Simulation summary

1. Ta8Os (space group I4/mmm): r²SCAN+rVV10 heat of formation -0.16 eV/atom
2. Mg5VO6 (space group C2/m): Boltzmann equation in r²SCAN mean relative phonon linewidth at room temperature (r2SCAN) 0.7 %
3. cesium hexachloroniobate(V) (CsNbCl6) (space group C2/c): DFT-HSE06 calculated bandgap 3.40 eV
4. L21 Ni2MnSn: G0W0 from PBEsol electron lifetime at 2 eV (G0W0 on PBEsol) 2.7 fs, electron inelastic mean free path at 2 eV (G0W0 on top of PBEsol) 1.4 nm, electron inelastic mean free path at 5 eV (G0W0 on top of PBEsol) 1.5 nm, hole lifetime at 2 eV (G0W0 on PBEsol) 2.6 fs, hole inelastic mean free path at 2 eV (G0W0 on top of PBEsol) 0.3 nm, ratio of majority-spin to minority-spin electron inelastic mean free paths at 2 eV (G0W0 on PBEsol) 7.0